[r²SCAN] CrRhRuSi (space group F-43m): electrons per atom (filled shells, Si 3p) = 2.8, band centre from the Fermi level (filled shells, Si 3p) = -5.04 eV
[r²SCAN] Ga2MnV (space group P4/mmm): quadrupole coupling size (Mn) = 20.4 MHz, highest NQR line (Mn) = 6.12 MHz, field gradient Vzz (Ga) = -6.17 ×10²¹ V/m², field gradient's asymmetry (Ga) = 0.65, quadrupole coupling size (Ga) = 25.5 MHz, highest NQR line (Ga) = 13.6 MHz
[r²SCAN+rVV10] Bi4GaLa2 (space group P-4m2): resistivity times mean free path along worst axis = 230 ×10⁻¹⁶ Ω m²
[r²SCAN] ScRhIr2B2 (space group Cmmm): shear modulus = 131 GPa, Young's modulus = 337 GPa, Poisson ratio = 0.28, density = 12 g/cm³, hydrostatic bulk modulus = 259 GPa, universal anisotropy index = 0.08